Simulation summary

When Ca2Cu(SeO2Cl)2(SeO3)2 [P-1] is calculated with r²SCAN+U, the mean atomic volume is 16.5 Å³ per atom.

When Ge3 Ir2 Sr3 [No. 63] is calculated with DFT (r2SCAN), the strontium 4d density of states at the Fermi energy per eV per strontium atom is 0.33, the iridium 5d density of states at the Fermi energy per eV per iridium atom is 0.53, the germanium 4s density of states at the Fermi energy per eV per germanium atom is 0.029 and the germanium 4p density of states at the Fermi energy per eV per germanium atom is 0.49.

We ran hybrid DFT (HSE06) on O3 Pb1 Rb2 [No. 62] and found that its calculated Eg (direct) is 2.74 eV, its calculated band gap including spin-orbit coupling is 2.74 eV and its calculated spin-orbit-corrected direct band-gap energy is 2.74 eV.

When Hf2 Rh1 Ta2 [No. 139] is calculated with DFT (r2SCAN), the Hf 5d orbital occupancy per atom is 3.0, the normalized first moment of the occupied Hf 5d projected density of states about EF is -2.14 eV, the Ta 5d orbital occupancy per atom is 4.1, the normalized first moment of the occupied Ta 5d projected density of states about EF is -1.64 eV, the Rh 4d orbital occupancy per atom is 8.3 and the normalized first moment of the occupied Rh 4d projected density of states about EF is -3.01 eV.

We ran DFT (r2SCAN) on Co6 Ho7 Sn23 [No. 164] and found that its mean Bader charge on holmium atoms is 1.47 e, its mean Bader charge on cobalt atoms is -0.62 e and its mean Bader charge on tin atoms is -0.29 e.

We ran DFT (r2SCAN) on Au4 K2 Mg1 S4 [No. 72] and found that its closest Au–S contact distance is 2.31 Å, its closest Mg–S contact distance is 2.52 Å and its closest K–S contact distance is 3.29 Å.

We ran DFT (r2SCAN) on PdCu4Zn15 [P4/mmm] and found that its Drude plasma energy ħΩ_p is 8.11 eV, its RMS Fermi velocity is 12.6 ×10⁵ m/s, its resistivity–mean free path product (ρλ) is 9.73 ×10⁻¹⁶ Ω m², its ωp,min is 7.72 eV, its maximum plasma frequency is 8.30 eV and its resistivity scaling figure of merit ρλ for the best axis is 9.23 ×10⁻¹⁶ Ω m².

We ran DFT (r2SCAN) on Dy2(CO3)3 [I213] and found that its Dy 5d orbital occupancy per atom is 1.1, its centroid of the occupied Dy 5d PDOS (E_VBM = 0) is -3.02 eV, its C 2p orbital occupancy per atom is 1.4, its centroid of the occupied C 2p PDOS (E_VBM = 0) is -5.25 eV, its O 2p orbital occupancy per atom is 4.7 and its centroid of the occupied O 2p PDOS (E_VBM = 0) is -2.52 eV.

We ran DFT (r2SCAN) on Au1 Mg4 Rh3 [No. 166] and found that its bulk modulus K is 122 GPa.

We ran DFT (r2SCAN) on As1 B2 Ni6 [No. 71] and found that its density of electronic states at εF is 0.54 per eV per atom.

We ran hybrid DFT (HSE06) on Cu1 Eu1 S3 Sm1 [No. 62] (remark: 4f levels left out) and found that its calculated band gap is 1.38 eV.

When Co1 N1 Ni2 Pd1 [No. 123] is calculated with DFT (r2SCAN), the net magnetization is 0.67 Bohr magnetons per atom.

We ran DFT (r2SCAN) on Fe10 Hf1 La1 [No. 47] and found that its E_f is 0.07 eV/atom.

We ran hybrid DFT (HSE06) on Dy1 Er1 O2 S1 [No. 156] (remark: 4f levels left out) and found that its calculated band gap is 4.12 eV.

When ZrNi3Si2 [P6/mmm] is calculated with DFT (r2SCAN), the EFG Vzz (Zr) is 1.79 ×10²¹ V/m², the Zr-site field-gradient asymmetry parameter is 0.00, the magnitude of the Zr quadrupole coupling constant is 7.60 MHz, the highest ν_NQR(Zr) is 2.28 MHz, the EFG Vzz (Ni) is -0.71 ×10²¹ V/m² and the Ni-site field-gradient asymmetry parameter is 0.80.

We ran DFT (r2SCAN) on Al2 Pd2 Zn1 [No. 127] and found that its closest Pd–Al contact distance is 2.53 Å and its closest Pd–Zn contact distance is 2.67 Å.

We ran DFT (r2SCAN) on Hf2 Ru1 Ti1 [No. 123] and found that its mean atomic volume is 18.4 Å³ per atom.

We ran r²SCAN+rVV10 shifted to the HSE06 gap on Cl6 Cs2 Ge1 [No. 225] and found that its energy at which direct absorption first reaches 10 per micrometre is 4.68 eV, its absorption coefficient at 589 nm from direct transitions is 0.00 per μm and its theoretical maximum power conversion efficiency of a 0.5 μm thick solar cell from direct absorption is 0.1 %.

When Ca3 Cu2 Ni4 [No. 12] is calculated with DFT (r2SCAN), the Im ε_inter at ħω = 0.5 eV is 49, the Im ε_inter at ħω = 0.75 eV is 40, the Im ε_inter at ħω = 1 eV is 33, the Im ε_inter at ħω = 1.25 eV is 25, the Im ε_inter at ħω = 1.5 eV is 21 and the Im ε_inter at ħω = 2 eV is 13.

When Br5 Cs2 Mn1 [No. 123] is calculated with r²SCAN+U+rVV10, the net magnetization is 0.00 Bohr magnetons per atom.

When Hf1 S4 Te1 [No. 10] is calculated with r²SCAN+rVV10, the me* is 0.38 m_0.

When RbEuP4O12 [P21/c] is calculated with hybrid DFT (HSE06), the calculated Eg (direct) is 3.72 eV.

When Al3 Ir2 Rh1 [No. 123] is calculated with DFT (r2SCAN), the real part of the relative permittivity at 633 nm is 1.4 and the imaginary part of the dielectric function at 633 nm is 15.

We ran DFT (r2SCAN) on Li2Ac3Tl4 [C2/m] and found that its product of resistivity and electron mean free path along the least favourable axis is 43.8 ×10⁻¹⁶ Ω m² and its spin polarization P of the electric current is 9 %.